Computed values

formula	space group	case	functional	remark	result
CdHg4STe4	Imm2	(100) surface, 9.0 Å film	TASK	-	electron affinity χ 3.86 eV
MnNiSn	P63/mmc	(11-20) surface plane, film 4.3 angstroms in thickness	r²SCAN+rVV10	-	magnetization M 1.51 μB/atom
Ti2InN	R3m	-	vdW-DF3-opt1	doubtful: it includes the strain energy of another functional's geometry	formation energy from the elements -1.22 eV atom⁻¹
CaCoGa4	P21/m	Al_Co, sublattice concentration 1/4	GAM	-	electronic density of states near the Fermi level (within about 0.4 eV) 0.416 states/eV per atom
ordered HfS1.25Se0.75	P3m1	Nb_Hf (site 2 of 4), sublattice concentration 1/12	rVV10	doubtful: the moment doesn't fit the electron count, so bands are partly filled on this k-mesh	theoretical HOMO-LUMO energy gap ΔEHL 0.000 eV
Ca4Zn2Al	R-3m	-	DFT (LDA)	without LO-TO splitting	top zone-centre optical mode 240 1/cm
TaCrGaC	P-3m1	(11-20) surface plane, film 6.0 angstroms in thickness	hybrid DFT (HSE06)	-	magnetization M 0.68 μB/atom
V3Cu2	I4/mmm	-	DFT-PBEsol	-	electronic density of states near the Fermi level (within about 0.2 eV) 0.725 states/eV per atom; G_VRH 73.48 GPa; polycrystalline Young's modulus (Hill) 195.4 GPa; stiffness matrix element C11 269.4 GPa; stiffness matrix element C12 168.5 GPa; stiffness matrix element C13 134.6 GPa
MnAl	Pm-3m	Pt_Al, sublattice concentration 1/16	PBEsol+DMFT	-	maximum PM-phase persistent d-shell moment 2.725 μB; largest instantaneous d-electron local moment 3.078 μB
Be3SeS2	C2/m	-	HSE06+D3	-	bulk modulus K 35 GPa
CaSn2S5	Pmmn	two-dimensional crystal, 2-layer	r²SCAN+D3(BJ)	-	effective mass of electrons 0.30 mₑ
Ca2Ag4ZnGa3	C222	Ge_Ga (4-fold site), sublattice concentration 1/9	DFT (LDA)	-	electronic density of states near the Fermi level (within about 0.4 eV) 0.461 states/eV per atom
HfS3	P21/m	Ir substituting for Hf, 25% Ir	r²SCAN+rVV10	-	cell spin magnetic moment 1 μB; highest spin magnetic moment among all atomic sites 0.426 μB
Co2Pt3Ni4	C2/m	(100) surface plane, film 10.4 angstroms in thickness	DFT (r2SCAN)	-	surface energy 2.45 J/m^2
CoV2Se4	C2/m	-	AM05	doubtful: the average over energy may be far from the value at the Fermi level itself, and can even change the other way	electronic density of states near the Fermi level (within about 0.4 eV) 0.825 states/eV per atom
SnS	I4/m	(100) surface plane, film 11.1 angstroms in thickness	MACE-MPA-0 (machine-learned potential)	-	surface energy 0.04 J/m^2
InGa2P2Sb	Imm2	(100) surface, 8.1 Å film	HSEsol	-	theoretical min. direct gap 1.426 eV
Sn3Ge2Si3	Pmm2	neutral Si-on-Sn antisite (site 2 of 3), 32-atom cell, from the pure elements	SevenNet-0 (machine-learned potential)	-	defect formation enthalpy ΔHf 0.06 eV
NaO	P63/mmc	neutral He_i, 32-atom simulation cell	DD-r²SCANH	-	theoretical largest energy gap near the Fermi level 6.571 eV; theoretical HOMO-LUMO energy gap ΔEHL 6.571 eV
Ga3Al2P2Sb3	R3m	-	hybrid DFT (HSE06)	doubtful	theoretical bandgap 0.25 eV
infinite-layer SrCuO2	-	-	DFT-PBEsol	-	electronic density of states near the Fermi level (within about 0.4 eV) 0.208 states/eV per atom
Rb2RhF6	P-3m1	(11-20) surface plane, film 5.9 angstroms in thickness	DFT (r2SCAN)	-	highest spin magnetic moment among all atomic sites 0.624 μB
Pb5Se3Te2	Immm	neutral Pb vacancy (site 3 of 3), 30-atom cell, from the pure elements	MACE-MPA-0 (machine-learned potential)	-	defect formation enthalpy ΔHf 1.45 eV
Pd5Ni	P4/mmm	(101) surface, 10.6 Å film	DFT (LDA)	-	vacuum work function 5.18 eV